DFT results

Crystal  Space group  System  Functional  Result
ordered W0.75Mo0.25Te2  P-6m2, no. 187  neutral W-on-Te antisite defect (site 3 of 4), supercell of 36 atoms  rev-vdW-DF2  average nearest-neighbor outward relaxation at the defect site -0.276 Å; greatest distance moved by any host atom 0.277 Å
Ni2YSi2  I4/mmm, no. 139  -  DFT-PBEsol  density of states within about 0.2 eV of the Fermi energy 0.617 states/eV per atom
GaAlB2N4  P3m1  O substituting for N (next to 1 B), 1 in 16  DFT (LDA)  lattice constant a 2.817 Å; unit cell dimension c 9.537 Å; mean distance between the dopant and the closest atom 1.429 Å; ΔV_atom/V_atom -0.195 %
ordered Sn0.5Ge0.5HfO4  P2, no. 3  -  SevenNet-l3i5 (machine-learned potential)  VRH shear modulus G 71.36 GPa; VRH Young's modulus 188.9 GPa; ω_max(Γ) of the simulation cell 748.7 cm^-1; ΔE_mix vs. P2 SnGe3O8 and P2 SnHf3O8 15.28 meV per atom; Poisson's ratio (Voigt–Reuss–Hill average) 0.324; polycrystalline longitudinal sound velocity 5.833 km s⁻¹
PbSi11  P3m1  As substituting for Si (site 5 of 11), 1 in 44  GFN1-xTB (tight binding)  density of states within about 0.4 eV of the Fermi energy 0.241 states/eV per atom
AgCuIn4  I422  (100) surface, 13.5 Å film  DFT-r2SCAN  ⟨dNN⟩ 2.751 Å; slab thickness between the outermost nuclei 12.41 Å; shortest interatomic distance 2.693 Å
GeSiO4  P21  (001) surface, 7.0 Å film  DFT-PBEsol  surface energy σ 1.58 J/m^2
(100) B2Te5 surface  I4/m, no. 87  film thickness 7.6 Å  PBEsol+D3(BJ)  conduction band minimum below the vacuum level 3.83 eV